Simulation summary

Crystal, Symmetry, Theory, Result
Zn2Cd2Mg2Te5Se, C2, DFT-PBEsol, "hole eff. mass (directional harmonic avg.) 0.248 m_e; modulus of rigidity (Hill average) 15.66 GPa; modulus of elasticity (Hill average) 41.96 GPa; Γ-point frequency of the computational cell's topmost phonon branch 280.3 cm⁻¹; E_mix (ref. MgCdZnSe3 and MgCdZnTe3, both Imm2) 2.652 meV atom⁻¹; Poisson's ratio νH in the Hill approximation 0.340"
MnNiPdO6 (manganese nickel palladium oxide), P312, r²SCAN+rVV10, "hole eff. mass (directional harmonic avg.) 2.988 m_e; Γ-point frequency of the computational cell's topmost phonon branch 622.7 cm⁻¹; largest single-site spin moment (m_max) 2.658 μ_B; E_mix (ref. MnPd2O6 and MnNi2O6, both P-31m) 7.920 meV atom⁻¹"